Crystal; Symmetry; Method; Result
KHSeO3 (potassium hydrogen selenite); P-1, No. 2; r2SCAN; B0 24 GPa
Ti2Pd5Cu; I4/mmm, No. 139; r2SCAN; "nearest-neighbour bond length d(Pd–Cu) 2.72 Å; closest Pd–Pd contact distance 2.72 Å; nearest-neighbour bond length d(Ti–Pd) 2.72 Å"
NiAu2Sb6; P-31m; r2SCAN+rVV10; "electric field gradient Vzz at Ni -3.15 ×10²¹ V/m²; EFG asymmetry parameter η at the Ni site 0.00; unsigned quadrupole coupling constant (QCC) of Ni 12.3 MHz; highest zero-field quadrupole resonance frequency of the Ni nuclei 6.17 MHz; electric field gradient Vzz at Sb -7.43 ×10²¹ V/m²; EFG asymmetry parameter η at the Sb site 0.62"
EuAlTaO5; C2/c, No. 15; r2SCAN; net magnetic moment μ 0.88 μ_B/atom
Ti3Fe3N; Fd-3m, No. 227; r2SCAN; "mean Ti Bader volume 10.1 Å^3; mean Fe Bader volume 14.8 Å^3; mean N Bader volume 11.4 Å^3"
V5Se2S2; C2/m, No. 12; r2SCAN; max. atomic-sphere spin moment ms 1.98 μB
Hf4PdZn3; P4/mmm, No. 123; r2SCAN; "absorption cross section per particle volume (C_abs/V) for a small sphere immersed in water, 400 to 700 nm 16 μm²/μm³; absorption cross section per particle volume (C_abs/V) for a small sphere immersed in water, 700 to 1350 nm 4.4 μm²/μm³"
Np2O2Cl5; C2/m, No. 12; r2SCAN+U; current spin polarisation P 100 %
BaSrMgTeO6; F-43m, No. 216; r2SCAN; "unsigned quadrupole coupling constant (QCC) of O 6.70 MHz; highest zero-field quadrupole resonance frequency of the O nuclei 2.00 MHz"
Sr2LaAgTe4; P2/m; r2SCAN+rVV10; "C44 25.7 GPa; C55 25.5 GPa; C66 14.9 GPa; C15 -7.3 GPa; C25 6.2 GPa; C35 -1.0 GPa"
CaVB4; P6/mmm, No. 191; r2SCAN; "unsigned quadrupole coupling constant (QCC) of V 1.16 MHz; highest zero-field quadrupole resonance frequency of the V nuclei 0.247 MHz; electric field gradient Vzz at B 0.50 ×10²¹ V/m²; EFG asymmetry parameter η at the B site 0.01; unsigned quadrupole coupling constant (QCC) of B 0.492 MHz; highest zero-field quadrupole resonance frequency of the B nuclei 0.246 MHz"
InSb3; Cmcm; r2SCAN+rVV10; "per-atom electron population of the occupied In(5s) states 1.3; indium 5s band centre (filled states only, Fermi level at zero) -5.19 eV; per-atom electron population of the occupied In(5p) states 1.8; per-atom electron population of the occupied Sb(5s) states 1.7; antimony 5s band centre (filled states only, Fermi level at zero) -9.00 eV; per-atom electron population of the occupied Sb(5p) states 3.2"
V3WCr2; P4/mmm; r2SCAN; "nearest-neighbour bond length d(V–Cr) 2.56 Å; nearest-neighbour bond length d(V–W) 2.64 Å"
Na2BaTa2O7; I4/mmm; HSE06; "computed min. direct gap 3.91 eV; computed band gap with SOC 3.55 eV; computed minimum vertical band gap in the presence of SOC 3.84 eV"
Gd2Mo2O7; I41/a, No. 88; r2SCAN+U shifted to the HSE06 gap; "long-wavelength refractive index 2.42; ε_inf 5.87; refractive index at 589 nm 2.33; long-wavelength refractive-index anisotropy 0.008; birefringence Δn at 589 nm 0.030; direct-transition absorption onset at α = 1 × 10⁴ cm⁻¹ 1.41 eV"
Sc3Pd4Si4; Immm, No. 71; r2SCAN; volume 16.2 Å³/atom